At the LAK on r²SCAN geometries level, Zn-doped Si3Ge (P-4m2, 2.08% of Si sites substituted, 7.5×10²⁰ cm⁻³) (chemically ordered alloy, supercell of neutral dopants, mm2 dopant site with 2 Si and 2 Ge nearest neighbors, lattice constants from undoped r2SCAN, SOC not included) (remark: not checked against measurements; another form is close in energy, and other methods may prefer it; its carriers are neither clearly free nor bound) shows a magnetic moment per dopant of 1.25 μB, a magnetic moment on Zn of 0.09 μB and a magnetic moment on Zn's neighbors of 0.28 μB. According to r²SCAN, Pb-doped InGaZnO4 (R3m, 11.1% of Ga sites substituted, 1.4×10²¹ cm⁻³) (periodically doped crystal, Ga and Zn segregated by layer, neutral dopants, cell held at the pristine r2SCAN size and shape, no spin-orbit interaction) (remark: not checked against measurements; its carriers are neither clearly free nor bound) has a magnetic moment per dopant of 0.93 μB, a magnetic moment on Pb of 0.25 μB and a magnetic moment on Pb's neighbors of 0.50 μB. According to r²SCAN on r²SCAN+rVV10 geometries, F-doped 2H-MoS2 (P63/mmc) with 2.08% of S sites substituted (7.7×10²⁰ cm⁻³) (no SOC, bulk layered, periodic neutral dopants at the undoped r2SCAN+rVV10 lattice constants, m site) (remark: not checked against measurements; another form is close in energy, and other methods may prefer it) has a magnetic moment per dopant of 1 μB, a magnetic moment on F of 0.05 μB and a magnetic moment on F's neighbors of 0.83 μB. At the LAK on r²SCAN geometries level, InAs (F-43m) with Pb on 6.25% of the In sites (1.1×10²¹ cm⁻³) (periodic array of neutral dopants, at the undoped r2SCAN+rVV10 lattice, no spin-orbit coupling) (remark: not checked against measurements; its carriers are neither clearly free nor bound) shows a magnetic moment per dopant of 0.88 μB, a magnetic moment on Pb of 0.11 μB and a magnetic moment on Pb's neighbors of 0.35 μB. According to TASK on r²SCAN geometries, Si_P-doped InAlP2 (P-4m2) at 1.56% site fraction, 3.4×10²⁰ Si/cm³ (non-SOC calculation, ordered alloy host at its undoped r2SCAN lattice constants, periodic neutral impurity array) (remark: not checked against measurements) has a magnetic moment per dopant of 0.99 μB, a magnetic moment on Si of 0.15 μB and a magnetic moment on Si's neighbors of 0.10 μB. According to r²SCAN, GaN (P63mc) with Zr on 6.25% of the Ga sites (2.7×10²¹ cm⁻³) (periodic array of neutral dopants, at the undoped r2SCAN lattice, no spin-orbit coupling) (remark: not checked against measurements; dopant states pin the Fermi level, so the carrier count is an estimate) has a magnetic moment per dopant of 0.28 μB, a magnetic moment on Zr of 0.15 μB and a magnetic moment on Zr's neighbors of -0.01 μB. At the TASK on r²SCAN geometries level, rutile GeO2 (P42/mnm) doped with Nb on 4.17% of the Ge sites (1.5×10²¹ cm⁻³) (regularly spaced neutral dopants, constrained to the pristine r2SCAN cell, no SO coupling) (remark: not checked against measurements) shows a magnetic moment per dopant of 1 μB, a magnetic moment on Nb of 0.82 μB and a magnetic moment on Nb's neighbors of -0.12 μB. At the TASK on r²SCAN geometries level, InGaZnO4:Nb (R3m) at a doping concentration of 7.7×10²⁰ cm⁻³ (6.25% of In replaced) (Ga and Zn on distinct layers, neutral supercell dopants, host r2SCAN lattice constants, 3m site symmetry, SOC neglected) (remark: not checked against measurements; another form is close in energy, and other methods may prefer it; dopant states pin the Fermi level, so the carrier count is an estimate) shows a magnetic moment per dopant of 1 μB, a magnetic moment on Nb of 0.85 μB and a magnetic moment on Nb's neighbors of -0.07 μB.